According to r²SCAN with a full core hole, an O atom (neighbours Ga at 1.83 Å (which has 4 O), Ga at 1.94 Å (5 O), Zn at 2.25 Å (5 O), In at 2.38 Å (6 O); 2.39 Å from the defect) at an O vacancy (charge +2; the missing O was bonded to 2 Ga and 1 Zn; nearest metals Zn at 1.6 Å, Ga at 2.4 Å, Ga at 2.7 Å, Zn at 3.5 Å and Ga at 3.5 Å) in amorphous In-Ga-Zn oxide (In:Ga:Zn = 2:3:1) (1 eV broadening, energy scale calibrated to ZnO's measured peak) (remark: such values missed their lab check; a learned potential made the glass) has a leading-edge position of the O K-edge XAS at σ_abs = 0.25 Mb of 532.25 eV, a center of gravity of the O K-edge absorption from 528 to 548 eV of 538.60 eV, a location of the 1st of 3 maxima in the O K-edge absorption cross-section of 534.5 eV, an absorption peak position E_peak at the O K edge (peak 2 of 3) of 537.4 eV and an E_peak (O K-edge absorption, peak 3 of 3) of 544.1 eV.
According to r²SCAN with a full core hole, an O atom (neighbours Ga at 1.90 Å (which has 4 O), Ga at 1.91 Å (4 O), Zn at 1.97 Å (4 O), Zn at 2.14 Å (5 O)) in non-crystalline Ga-Zn oxide of metal composition Ga:Zn = 2:1 (no defects, quench #6, broadening = 1 eV, energy calibrated to expt. ZnO peak) (remark: such values missed their lab check; a learned potential made the glass) has a leading-edge position of the O K-edge XAS at σ_abs = 0.25 Mb of 533.26 eV, a center of gravity of the O K-edge absorption from 528 to 548 eV of 538.72 eV, a location of the 1st of 3 maxima in the O K-edge absorption cross-section of 535.1 eV, an absorption peak position E_peak at the O K edge (peak 2 of 3) of 538.5 eV and an E_peak (O K-edge absorption, peak 3 of 3) of 544.7 eV.
At the r²SCAN with half a core hole level, an O atom (neighbours In at 2.12 Å (which has 5 O), In at 2.19 Å (4 O), In at 2.33 Å (5 O), Zn at 2.37 Å (4 O); 2.43 Å from the defect) at an O vacancy (charge +2; the missing O was bonded to 3 In; nearest metals In at 2.3 Å, In at 2.5 Å, In at 2.8 Å, In at 3.2 Å and In at 3.2 Å) in non-crystalline In-Zn oxide of metal composition In:Zn = 5:1 (1 eV broadening, energies calibrated against the measured ZnO peak) (remark: such values missed their lab check; a learned potential made the glass) shows a leading-edge position of the O K-edge XAS at σ_abs = 0.25 Mb of 530.95 eV, a center of gravity of the O K-edge absorption from 528 to 548 eV of 537.66 eV, a location of the 1st of 2 maxima in the O K-edge absorption cross-section of 532.8 eV and an absorption peak position E_peak at the O K edge (peak 2 of 2) of 543.5 eV.
According to LAK with a full core hole on r²SCAN geometries, an O atom (neighbours Zn at 1.88 Å (which has 3 O), In at 2.06 Å (4 O), In at 2.12 Å (5 O); 2.43 Å from the defect) at an O vacancy (charge +2; the missing O was bonded to 3 In and 1 Ga; nearest metals In at 2.4 Å, In at 2.5 Å, Ga at 2.6 Å, In at 2.8 Å and Zn at 3.4 Å) in a-InGaZnO (In:Ga:Zn = 5:1:6) (1 eV broadening, energies calibrated against the measured ZnO peak) (remark: such values missed their lab check; a learned potential made the glass) has a leading-edge position of the O K-edge XAS at σ_abs = 0.25 Mb of 531.25 eV, a center of gravity of the O K-edge absorption from 528 to 548 eV of 538.36 eV, a location of the 1st of 5 maxima in the O K-edge absorption cross-section of 533.1 eV, an absorption peak position E_peak at the O K edge (peak 2 of 5) of 537.2 eV, an E_peak (O K-edge absorption, peak 3 of 5) of 538.5 eV and an O K-edge XANES peak energy (peak 4 of 5) of 544.0 eV.
According to r²SCAN with half a core hole, an O atom (neighbours Zn at 1.89 Å (which has 4 O), Zn at 1.90 Å (4 O), Zn at 2.05 Å (4 O), Zn at 2.05 Å (4 O)) in amorphous In-Ga-Zn oxide (In:Ga:Zn = 1:3:6) (defect-free, quenched sample 7, 1 eV broadening, energy scale calibrated to ZnO's measured peak) (remark: such values missed their lab check; a learned potential made the glass) has a leading-edge position of the O K-edge XAS at σ_abs = 0.25 Mb of 532.03 eV, a center of gravity of the O K-edge absorption from 528 to 548 eV of 539.24 eV, a location of the 1st of 5 maxima in the O K-edge absorption cross-section of 534.2 eV, an absorption peak position E_peak at the O K edge (peak 2 of 5) of 536.9 eV, an E_peak (O K-edge absorption, peak 3 of 5) of 540.5 eV and an O K-edge XANES peak energy (peak 4 of 5) of 543.4 eV.
At the r²SCAN with a full core hole level, an O atom (of a hydroxyl; neighbours Ga at 1.95 Å (which has 5 O), Ga at 2.06 Å (5 O), In at 2.39 Å (6 O); H at 0.973 Å; 0.97 Å from the defect) at interstitial H (charge +1; as a hydroxyl; nearest metals Ga at 2.3 Å, Ga at 2.4 Å, In at 2.8 Å, Ga at 3.0 Å and Ga at 3.0 Å) in non-crystalline In-Ga oxide of metal composition In:Ga = 1:2 (1 eV broadening, energies calibrated against the measured ZnO peak) (remark: such values missed their lab check; a learned potential made the glass) shows a leading-edge position of the O K-edge XAS at σ_abs = 0.25 Mb of 534.15 eV, a center of gravity of the O K-edge absorption from 528 to 548 eV of 539.55 eV, a location of the 1st of 2 maxima in the O K-edge absorption cross-section of 536.3 eV and an absorption peak position E_peak at the O K edge (peak 2 of 2) of 540.7 eV.
At the r²SCAN with a full core hole level, an O atom (neighbours Zn at 1.88 Å (which has 4 O), Zn at 1.97 Å (4 O), Zn at 2.01 Å (4 O), Zn at 2.06 Å (4 O)) in amorphous Ga-Zn oxide (Ga:Zn = 1:5) (defect-free, quenched sample 1, 1 eV broadening, energy scale calibrated to ZnO's measured peak) (remark: such values missed their lab check; a learned potential made the glass) shows a leading-edge position of the O K-edge XAS at σ_abs = 0.25 Mb of 531.88 eV, a center of gravity of the O K-edge absorption from 528 to 548 eV of 538.62 eV, a location of the 1st of 3 maxima in the O K-edge absorption cross-section of 537.0 eV, an absorption peak position E_peak at the O K edge (peak 2 of 3) of 542.8 eV and an E_peak (O K-edge absorption, peak 3 of 3) of 545.4 eV.
According to r²SCAN with a full core hole, an O atom (of a hydroxyl; neighbours Ga at 1.98 Å (which has 4 O), Zn at 2.25 Å (5 O), In at 2.29 Å (6 O); H at 0.975 Å; 0.97 Å from the defect) at interstitial H (charge +1; as a hydroxyl; nearest metals Ga at 2.4 Å, Zn at 2.6 Å, Zn at 2.7 Å, In at 2.7 Å and Ga at 3.0 Å) in amorphous In-Ga-Zn oxide (In:Ga:Zn = 2:1:3) (1 eV broadening, energy scale calibrated to ZnO's measured peak) (remark: such values missed their lab check; a learned potential made the glass) has a leading-edge position of the O K-edge XAS at σ_abs = 0.25 Mb of 533.88 eV, a center of gravity of the O K-edge absorption from 528 to 548 eV of 539.15 eV, a location of the 1st of 2 maxima in the O K-edge absorption cross-section of 535.9 eV and an absorption peak position E_peak at the O K edge (peak 2 of 2) of 538.7 eV.
At the LAK with a full core hole on r²SCAN geometries level, an O atom (neighbours Ga at 1.79 Å (which has 4 O), Zn at 2.01 Å (5 O), In at 2.06 Å (6 O)) in a-InGaZnO₄ model prepared by cooling at 270 K/ps (no defects, quench #8, broadening = 1 eV, energy calibrated to expt. ZnO peak) (remark: such values missed their lab check; a learned potential made the glass) shows a leading-edge position of the O K-edge XAS at σ_abs = 0.25 Mb of 531.69 eV, a center of gravity of the O K-edge absorption from 528 to 548 eV of 538.57 eV, a location of the 1st of 3 maxima in the O K-edge absorption cross-section of 534.1 eV, an absorption peak position E_peak at the O K edge (peak 2 of 3) of 539.6 eV and an E_peak (O K-edge absorption, peak 3 of 3) of 542.0 eV.
According to r²SCAN with half a core hole, an O atom (neighbours In at 2.03 Å (which has 4 O), In at 2.05 Å (4 O), In at 2.17 Å (6 O); 2.59 Å from the defect) at an O vacancy (charge +2; the missing O was bonded to 4 In; nearest metals In at 2.4 Å, In at 2.5 Å, In at 2.5 Å, In at 2.7 Å and Zn at 3.5 Å) in non-crystalline In-Zn oxide of metal composition In:Zn = 2:1 (1 eV broadening, energies calibrated against the measured ZnO peak) (remark: such values missed their lab check; a learned potential made the glass) has a leading-edge position of the O K-edge XAS at σ_abs = 0.25 Mb of 530.80 eV, a center of gravity of the O K-edge absorption from 528 to 548 eV of 538.33 eV, a location of the 1st of 3 maxima in the O K-edge absorption cross-section of 535.4 eV, an absorption peak position E_peak at the O K edge (peak 2 of 3) of 540.1 eV and an E_peak (O K-edge absorption, peak 3 of 3) of 546.1 eV.
At the LAK with a full core hole on r²SCAN geometries level, an O atom (neighbours Ga at 1.83 Å (which has 4 O), Ga at 1.94 Å (5 O), Ga at 2.09 Å (5 O); 1.63 Å from the defect) at an O vacancy (charge +2; the missing O was bonded to 3 Ga; nearest metals Ga at 1.9 Å, Ga at 1.9 Å, Ga at 2.0 Å, Ga at 3.1 Å and Ga at 3.2 Å) in amorphous Ga₂O₃ (1 eV broadening, energies calibrated against the measured ZnO peak) (remark: such values missed their lab check; a learned potential made the glass) shows a leading-edge position of the O K-edge XAS at σ_abs = 0.25 Mb of 532.92 eV, a center of gravity of the O K-edge absorption from 528 to 548 eV of 538.59 eV, a location of the 1st of 3 maxima in the O K-edge absorption cross-section of 534.6 eV, an absorption peak position E_peak at the O K edge (peak 2 of 3) of 537.1 eV and an E_peak (O K-edge absorption, peak 3 of 3) of 544.1 eV.
At the LAK with a full core hole on r²SCAN geometries level, an O atom (neighbours Zn at 1.94 Å (which has 4 O), Ga at 1.98 Å (5 O), Zn at 2.08 Å (4 O), Ga at 2.15 Å (5 O); 2.52 Å from the defect) at an O vacancy (charge +2; the missing O was bonded to 1 In and 2 Zn; nearest metals Zn at 2.0 Å, In at 2.0 Å, Zn at 2.1 Å, Ga at 3.5 Å and In at 3.7 Å) in a-InGaZnO (In:Ga:Zn = 1:2:1) (1 eV broadening, energies calibrated against the measured ZnO peak) (remark: such values missed their lab check; a learned potential made the glass; includes a lasting rearrangement of the glass) shows a leading-edge position of the O K-edge XAS at σ_abs = 0.25 Mb of 532.02 eV, a center of gravity of the O K-edge absorption from 528 to 548 eV of 538.30 eV, a location of the 1st of 2 maxima in the O K-edge absorption cross-section of 534.1 eV and an absorption peak position E_peak at the O K edge (peak 2 of 2) of 538.0 eV.